Calculated properties

We ran r2SCAN+rVV10, with independent particles on BaIn2Bi in Cmcm and found that its film's extinction coefficient k at 193 nm is 1.84 and its film's refractive index n at 193 nm is 0.62.

When Zr10In3Bi3 in P-62m is calculated with r2SCAN+rVV10, with independent particles, the film's extinction coefficient k at 193 nm is 2.23 and the film's refractive index n at 193 nm is 1.87.

When Cs3OsO4 in Pnma is calculated with r2SCAN with the gap of HSE06, with independent particles, the film's extinction coefficient k at 193 nm is 1.20, the film's refractive index n at 193 nm is 1.80 and the thickness for an optical density of 3 at 193 nm is 89 nm.

When BiMgZr in P4/nmm is calculated with r2SCAN+rVV10, with independent particles, the film's extinction coefficient k at 193 nm is 2.43, the film's refractive index n at 193 nm is 0.94 and the thickness for an optical density of 3 at 193 nm is 46 nm.

We ran r2SCAN, with independent particles on In3Y5 in P6_3/mcm and found that its film's extinction coefficient k at 193 nm is 2.23, its film's refractive index n at 193 nm is 1.20 and its thickness for an optical density of 3 at 193 nm is 50 nm.

We ran r2SCAN with the gap of HSE06, with independent particles on CdBeGe2N4 in I-4 and found that its film's extinction coefficient k at 193 nm is 0.62 and its film's refractive index n at 193 nm is 2.80.

When TiW2Re in F-43m is calculated with r2SCAN, with independent particles, the film's extinction coefficient k at 193 nm is 3.34, the film's refractive index n at 193 nm is 1.38 and the thickness for an optical density of 3 at 193 nm is 32 nm.

When orthorhombic N2SiZn in Pna2_1 is calculated with r2SCAN with the gap of HSE06, with independent particles, the film's extinction coefficient k at 193 nm is 0.22 and the film's refractive index n at 193 nm is 2.75.

When Ba2SiZn3 in Cm is calculated with r2SCAN, with independent particles, the film's extinction coefficient k at 193 nm is 1.68 and the film's refractive index n at 193 nm is 0.77.

We ran r2SCAN, with independent particles on BiMg4Ni in C2/c and found that its film's extinction coefficient k at 193 nm is 1.76 and its film's refractive index n at 193 nm is 0.54.

When AlGaMg in Pnma is calculated with r2SCAN, with independent particles, the film's extinction coefficient k at 193 nm is 2.16 and the film's refractive index n at 193 nm is 0.29.

When BaBi4Mg5 in P-3m1 is calculated with r2SCAN+rVV10 with the gap of HSE06, with independent particles, the film's extinction coefficient k at 193 nm is 2.03, the film's refractive index n at 193 nm is 0.73 and the thickness for an optical density of 3 at 193 nm is 57 nm.

When Ge3Li2Pr2 in Cmcm is calculated with r2SCAN, with independent particles, the film's extinction coefficient k at 193 nm is 2.10, the film's refractive index n at 193 nm is 1.08 and the thickness for an optical density of 3 at 193 nm is 53 nm.

When B3Li2Mn3O9 in P-1 is calculated with r2SCAN+U with the gap of HSE06, with independent particles, the film's extinction coefficient k at 193 nm is 0.23 and the film's refractive index n at 193 nm is 1.96.

We ran r2SCAN, with independent particles on AlIrPr4 in F-43m and found that its film's extinction coefficient k at 193 nm is 2.05, its film's refractive index n at 193 nm is 0.85 and its thickness for an optical density of 3 at 193 nm is 56 nm.

When BiMg3Pd4 in Im-3m is calculated with r2SCAN, with independent particles, the film's extinction coefficient k at 193 nm is 1.48 and the film's refractive index n at 193 nm is 1.21.